Computed values

| Formula | Symmetry | Method | Result |
|---|---|---|---|
| MnRhAsO6 | P-31c | r2SCAN+U | net magnetization 0.33 μB/atom |
| ScTaRu | I4/mmm | DFT-r2SCAN | E_form -0.40 eV/atom |
| Ce5Ru19P12 | P-62m | DFT-r2SCAN | volume per atom 15.0 Å3/atom |
| Tl3YU2Te6 | C2/m | r2SCAN+rVV10 | energy separation to the next valence band of the same spin 0.00 eV |